Task: estimate the r²SCAN result for SrMg<sub>2</sub>Hg<sub>6</sub> in Immm (using the SrMg<sub>2</sub>Zn<sub>6</sub> cell parameters).
Answer: mean density of states in a window of roughly ±0.2 eV centred on E<sub>F</sub> 0.358 states/eV per atom

Task: estimate the vdW-DF-cx result for V<sub>5</sub>AuC<sub>2</sub> in Immm.
Answer: mean density of states in a window of roughly ±0.2 eV centred on E<sub>F</sub> 0.699 states/eV per atom

Q: What does vdW-DF-C09 give for Ti2PtSe6 in C2/m (at 6 GPa)?
A: The mean density of states in a window of roughly ±0.2 eV centred on E<sub>F</sub> is 0.286 states/eV per atom.

Q: What does GGA-PBEsol give for Ti<sub>3</sub>Cr<sub>3</sub>C<sub>4</sub> in P3m1?
A: The mean density of states in a window of roughly ±0.2 eV centred on E<sub>F</sub> is 0.906 states/eV per atom, the spin polarization near the Fermi level is 24.86 % and the maximum spin magnetic moment on a single atom is 0.603 μ_B.

Q: What does GGA-PBEsol give for SrFe<sub>2</sub>Se<sub>6</sub> in P-31m (remark: doubtful: the cell's symmetry or starting geometry may have kept it from a lower structure)?
A: The mean density of states in a window of roughly ±0.2 eV centred on E<sub>F</sub> is 0.776 states/eV per atom, the spin polarization near the Fermi level is 9.86 % and the maximum spin magnetic moment on a single atom is 0.806 μ_B.

Task: estimate the DFT-LDA result for NiAgPd<sub>2</sub>In<sub>2</sub> in P3m1.
Answer: mean density of states in a window of roughly ±0.2 eV centred on E<sub>F</sub> 0.441 states/eV per atom

Task: estimate the AM05 result for Hf<sub>2</sub>ScN in P6<sub>3</sub>/mmc (ε<sub>biax</sub> = +3% in the (10-10) plane).
Answer: mean density of states in a window of roughly ±0.2 eV centred on E<sub>F</sub> 1.116 states/eV per atom

Q: What does TM give for Ti3MnFe2 in P4/mmm (remark: doubtful)?
A: The mean density of states in a window of roughly ±0.2 eV centred on E<sub>F</sub> is 0.529 states/eV per atom and the maximum spin magnetic moment on a single atom is 0.571 μ_B.

Q: What does SCAN+rVV10 give for Al<sub>8</sub>Pb in I4/mmm?
A: The mean density of states in a window of roughly ±0.2 eV centred on E<sub>F</sub> is 0.393 states/eV per atom.

Task: estimate the BEEF-vdW result for UCoGa<sub>5</sub> in P4/mmm.
Answer: mean density of states in a window of roughly ±0.2 eV centred on E<sub>F</sub> 0.705 states/eV per atom

Task: estimate the r²SCAN result for Ru<sub>3</sub>Co<sub>4</sub>Ga in P4/mmm (using the Fe<sub>3</sub>Co<sub>4</sub>Ga cell parameters).
Answer: mean density of states in a window of roughly ±0.2 eV centred on E<sub>F</sub> 0.690 states/eV per atom, spin polarization near the Fermi level -21.88 % and maximum spin magnetic moment on a single atom 1.791 μ_B

Task: estimate the mBEEF result for rutile VO<sub>2</sub>.
Answer: mean density of states in a window of roughly ±0.2 eV centred on E<sub>F</sub> 0.446 states/eV per atom, spin polarization near the Fermi level 100 % and maximum spin magnetic moment on a single atom 1.186 μ_B

Task: estimate the r²SCAN result for Pt2AgCuAl6 in P3m1.
Answer: mean density of states in a window of roughly ±0.2 eV centred on E<sub>F</sub> 0.185 states/eV per atom

Task: estimate the WC result for AgSnGe<sub>2</sub>Te<sub>4</sub> in P2/m.
Answer: mean density of states in a window of roughly ±0.2 eV centred on E<sub>F</sub> 0.451 states/eV per atom

Q: What does HSE give for CaFe2Si2 in I4/mmm (-1% uniaxial strain along [001])?
A: The mean density of states in a window of roughly ±0.2 eV centred on E<sub>F</sub> is 0.365 states/eV per atom, the spin polarization near the Fermi level is -30.98 % and the maximum spin magnetic moment on a single atom is 1.481 μ_B.

Q: What does HSEsol give for hexagonal WC in P-6m2 (uniaxial strain ∥ [1-100]: +2.4%, transverse dimensions constant)?
A: The mean density of states in a window of roughly ±0.2 eV centred on E<sub>F</sub> is 0.098 states/eV per atom, the elastic strain energy is 14.25 meV atom⁻¹ and the tension-positive uniaxial stress is 18.37 GPa.

Q: What does GGA-PBEsol give for MoCl3 in Pm-3m (at 1.5 GPa)?
A: The mean density of states in a window of roughly ±0.2 eV centred on E<sub>F</sub> is 1.109 states/eV per atom and the Fermi-surface average of v<sub>F</sub> is 4.120 10⁵ m/s.

Q: What does r²SCAN give for ZnPb<sub>3</sub>S<sub>3</sub>Se in Pmmm?
A: The mean density of states in a window of roughly ±0.2 eV centred on E<sub>F</sub> is 0.023 states/eV per atom.

Q: What does MS-PBEl give for AuNiSn in P-62m (ε<sub>biax</sub> = +1.6% in the (11-20) plane)?
A: The mean density of states in a window of roughly ±0.2 eV centred on E<sub>F</sub> is 0.557 states/eV per atom.

Task: estimate the r²SCAN result for IrSb in F-43m.
Answer: mean density of states in a window of roughly ±0.2 eV centred on E<sub>F</sub> 0.565 states/eV per atom, Fermi-surface average of v<sub>F</sub> 7.642 10⁵ m/s and E − E(P63/mmc) 418.1 meV atom⁻¹

Q: What does r2SCAN+rVV10 give for Ta8Co in I4/mmm (-3% biaxial strain in the (001) plane)?
A: The mean density of states in a window of roughly ±0.2 eV centred on E<sub>F</sub> is 0.786 states/eV per atom, the elastic strain energy is 30.67 meV atom⁻¹ and the mean in-plane normal stress in the tension-positive convention is -10.12 GPa.

Task: estimate the GGA-PBEsol result for HfTi<sub>4</sub>C<sub>5</sub> in R-3m (-3% axial strain in the [11-20] direction).
Answer: mean density of states in a window of roughly ±0.2 eV centred on E<sub>F</sub> 0.148 states/eV per atom, elastic strain energy 13.86 meV atom⁻¹ and tension-positive uniaxial stress -14.07 GPa

Task: estimate the GGA-PBEsol result for ZrNb<sub>2</sub>Al<sub>4</sub> in I4/mmm.
Answer: mean density of states in a window of roughly ±0.2 eV centred on E<sub>F</sub> 0.320 states/eV per atom

Q: What does MS2 give for LaAuGa6 in P4/mmm?
A: The mean density of states in a window of roughly ±0.2 eV centred on E<sub>F</sub> is 0.270 states/eV per atom.

Q: What does GGA-PBEsol give for Ti<sub>4</sub>FeNi<sub>3</sub> in P4/mmm (using the Ti<sub>4</sub>FePd<sub>3</sub> cell parameters)?
A: The mean density of states in a window of roughly ±0.2 eV centred on E<sub>F</sub> is 1.217 states/eV per atom.

Task: estimate the GGA-PBEsol result for Ca<sub>6</sub>Bi<sub>2</sub>O in Fm-3m.
Answer: mean density of states in a window of roughly ±0.2 eV centred on E<sub>F</sub> 0.781 states/eV per atom, VRH shear modulus G 19.64 GPa, VRH Young's modulus 50.05 GPa, elastic modulus C<sub>11</sub> 52.48 GPa, elastic modulus C<sub>12</sub> 29.10 GPa and elastic modulus C<sub>44</sub> 27.81 GPa

Task: estimate the GGA-PBEsol result for Nb<sub>4</sub>ZnC<sub>2</sub>As in P-6m2 (ε<sub>biax</sub> = +1.5% in the (0001) plane).
Answer: mean density of states in a window of roughly ±0.2 eV centred on E<sub>F</sub> 0.345 states/eV per atom, elastic strain energy 5.705 meV atom⁻¹ and mean in-plane normal stress in the tension-positive convention 4.645 GPa

Task: estimate the r2SCAN+rVV10 result for HfPt2Se5Te in P3m1 (-0.75% biaxial strain in the (0001) plane) (remark: doubtful: the average over energy may be far from the value at the Fermi level itself, and can even change the other way).
Answer: mean density of states in a window of roughly ±0.2 eV centred on E<sub>F</sub> 0.105 states/eV per atom

Task: estimate the HSE result for La<sub>2</sub>Ni<sub>3</sub>MnPb<sub>4</sub> in P-4m2 (remark: not the ground state).
Answer: mean density of states in a window of roughly ±0.2 eV centred on E<sub>F</sub> 0.419 states/eV per atom and maximum spin magnetic moment on a single atom 4.452 μ_B

Task: estimate the OFR2 result for HfZr2Ag in P4/mmm (-2% biaxial strain in the (110) plane).
Answer: mean density of states in a window of roughly ±0.2 eV centred on E<sub>F</sub> 0.799 states/eV per atom, Fermi-surface average of v<sub>F</sub> 2.930 10⁵ m/s, elastic strain energy 8.083 meV atom⁻¹ and mean in-plane normal stress in the tension-positive convention -3.143 GPa

Q: What does HSE give for Hf2PdO in Cmcm?
A: The mean density of states in a window of roughly ±0.2 eV centred on E<sub>F</sub> is 0.232 states/eV per atom.

Q: What does MS-B86bl give for MnFe<sub>2</sub>Si<sub>3</sub> in Cmmm?
A: The mean density of states in a window of roughly ±0.2 eV centred on E<sub>F</sub> is 0.448 states/eV per atom, the spin polarization near the Fermi level is -45.27 % and the maximum spin magnetic moment on a single atom is 1.869 μ_B.